DFT results

gaseous SnH3 by PBE0-D3(BJ) => interatomic distance between the central tin atom and the hydrogen atom of the ligand 1.716 Å, IAO net atomic charge on the central tin atom 0.38 e, q(Sn) of the central atom from Bader analysis 1.01 e
gaseous SnH3(OSiMe3), name: trihydrido(trimethylsiloxo)tin by ωB97X-D3(BJ) => center–ligand internuclear distance R(Sn–H) 1.705 Å, Sn–O distance 1.954 Å, minimum bond angle θ(H–Sn–H) 112 deg, widest H–Sn–H angle 113 deg, smallest angle subtended at tin by its hydrogen and oxygen neighbours 105 deg, widest angle at tin between Sn–H and Sn–O bonds 108 deg
metathesis reaction SnCl$_{4}$ + SiH$_{2}$Cl$_{2}$ → SnHCl$_{3}$ + SiHCl$_{3}$ in the gas phase by ωB97X-D3(BJ) => length of the newly formed Sn–H bond in the first product 1.69 Å, first-product Mayer bond order for the newly created Sn–H bond 0.91, Hirshfeld stockholder charge on the first product's tin atom 0.55 e, interatomic distance R(Si-Cl) of the newly created bond in the second product 2.03 Å, Mayer bond order of the new Si-Cl bond in the second product 1.22, Hirshfeld charge of the silicon atom in the second product 0.35 e
gaseous SnH2(OH)⁻, singlet, anion of: dihydrido(hydroxo)tin by ωB97X-D3(BJ) => center–ligand internuclear distance R(Sn–H) 1.812 Å, Sn–O distance 2.080 Å, H–Sn–H angle 91 deg, smallest angle subtended at tin by its hydrogen and oxygen neighbours 95 deg, widest angle at tin between Sn–H and Sn–O bonds 96 deg